Calculated properties

With MACE-MPA-0 (machine-learned potential), we obtain for TiHfZn4 in F-43m a shear modulus (Hill average) of 58.14 GPa, a Young's modulus (Hill average) of 148.2 GPa, an elastic constant C11 of 187.6 GPa, an elastic constant C12 of 70.75 GPa, an elastic constant C44 of 57.93 GPa and a Poisson's ratio (Hill average) of 0.275.
Calculations on BaHfV2O8 in P-3m1 with BEEF-vdW yield a shear modulus (Hill average) of 29.94 GPa, a Young's modulus (Hill average) of 77.73 GPa, an elastic constant C11 of 127.5 GPa, an elastic constant C12 of 62.27 GPa and an elastic constant C13 of 33.44 GPa.
With PET-OMat-S (machine-learned potential), we obtain for TaRuAs in F-43m a shear modulus (Hill average) of 46.61 GPa, a Young's modulus (Hill average) of 128.7 GPa, an elastic constant C11 of 223.6 GPa, an elastic constant C12 of 156.8 GPa, an elastic constant C44 of 58.24 GPa and a Poisson's ratio (Hill average) of 0.380.
Calculations on Na3YP2O8 in C2/m with DFT (PBEsol) yield a shear modulus (Hill average) of 33.97 GPa, a Young's modulus (Hill average) of 86.54 GPa, a Poisson's ratio (Hill average) of 0.274, a longitudinal speed of sound in a polycrystal of 5.748 km/s and a transverse speed of sound in a polycrystal of 3.207 km/s.
Calculations on TiIrRuSn in I-4m2 with SevenNet-0 (machine-learned potential) (remark: doubtful: it relaxed to a cell whose proportions differ from the given one's by over 8%) yield a shear modulus (Hill average) of 4.39 GPa, a Young's modulus (Hill average) of 13.07 GPa, a Poisson's ratio (Hill average) of 0.489, a longitudinal speed of sound in a polycrystal of 4.174 km/s, a transverse speed of sound in a polycrystal of 0.606 km/s and an elastic Debye temperature of 81.94 K.
Calculations on K2LiOCl in P4/mmm with PET-MAD-S 1.6 (machine-learned potential) yield a shear modulus (Hill average) of 18.80 GPa, a Young's modulus (Hill average) of 47.03 GPa, an elastic constant C11 of 64.98 GPa, an elastic constant C12 of 12.80 GPa, an elastic constant C13 of 9.39 GPa and an elastic constant C33 of 93.18 GPa.
Calculations on MgNbPt2 in P4/mmm with HSE06 hybrid DFT yield a shear modulus (Hill average) of 99.65 GPa, a Young's modulus (Hill average) of 251.4 GPa, an elastic constant C11 of 357.6 GPa, an elastic constant C12 of 63.36 GPa, an elastic constant C13 of 125.3 GPa and an elastic constant C33 of 245.0 GPa.
Calculations on CdTiTa in P4/nmm with MACE-MPA-0 (machine-learned potential) yield a shear modulus (Hill average) of 28.55 GPa, a Young's modulus (Hill average) of 77.64 GPa, an elastic constant C11 of 119.8 GPa, an elastic constant C12 of 90.01 GPa, an elastic constant C13 of 84.23 GPa and an elastic constant C33 of 92.49 GPa.